First-principles data

Crystal & Space group & Functional & Volume [Å³ per atom] \\
\hline
Al2 Y1 Zn3 & No. 65 & PET-OMat-S (machine-learned potential) & 17.9 \\
MgSc2ZrO6 & R3 & HSE06 & 11.7 \\